DFT results

rev-vdW-DF2 gives CH₂NN on Pt(111) a shortest bond from adsorbate C to surface Pt of 2.07 Å, a shortest bond from adsorbate N to surface Pt of 2.04 Å, a C-H bond length within the adsorbate of 1.10 Å, a C-N bond length within the adsorbate of 1.45 Å and a N-N bond length within the adsorbate of 1.18 Å.